DFT results

| formula | symmetry | case | method | computed band gap [eV] |
|---|---|---|---|---|
| tetragonal ZrOS | P4/nmm | -2% uniaxial strain along [110] | PBE0 | 2.17 |
| AsTaO4 | Cmmm | started as Cmmm | GW (G0W0@PBE) | 1.89 |